Simulation summary

[PBEsol] Mg3ZnO4 in P4/mmm, (110) surface, 6.3 Å film: γ_surf = 0.9 J/m2
[SevenNet-0 (machine-learned potential)] tetragonal GeHfO₄ in I4̄m2, No. 119, (100) surface plane, 5.7 Å film: γ_surf = 0.7 J/m2
[PBEsol] rhombohedral PbSe₂Sn in R3̄m, No. 166, (112̄0) surface plane, 4.3 Å film: γ_surf = 0.3 J/m2
[PBE] orthorhombic AsNbPTa in Imm2, No. 44, (010) surface plane, 3.4 Å film (remark: doubtful: it includes the strain energy of another functional's geometry): γ_surf = 1.8 J/m2
[LDA] h-NSc in P6₃/mmc, No. 194, (112̄0) surface plane, 5.5 Å film (remark: doubtful: it includes the strain energy of another functional's geometry): γ_surf = 1.7 J/m2
[WC] vacancy-ordered double perovskite Br₆Rb₂Sn in Fm3̄m, No. 225, (111) surface plane, 18.4 Å film (remark: doubtful: it includes the strain energy of another functional's geometry): γ_surf = 0.1 J/m2
[revPBE] trigonal GaIn₂SeTe₂ in P3m1, No. 156, (112̄0) surface plane, 6.3 Å film (remark: doubtful: it includes the strain energy of another functional's geometry): γ_surf = 0.2 J/m2
[MACE-MPA-0 (machine-learned potential)] rhombohedral ordered AlP₀.₅Sb₀.₅ in R3m, No. 160, (112̄0) surface plane, 10.3 Å film: γ_surf = 0.5 J/m2
[PBEsol] AuGe2 in Fm-3m, (311) surface, 5.6 Å film: γ_surf = 0.7 J/m2
[PBE] hexagonal HfN₂W in P6̄m2, No. 187, (112̄0) surface plane, 8.8 Å film: γ_surf = 2.3 J/m2
[r2SCAN] Ti3CN2 in I4/mmm, (001) surface, 12.7 Å film: γ_surf = 1.3 J/m2
[PBE] orthorhombic MnP in Pnma, No. 62, (100) surface plane, 5.1 Å film (remark: doubtful: it includes the strain energy of another functional's geometry): γ_surf = 2.3 J/m2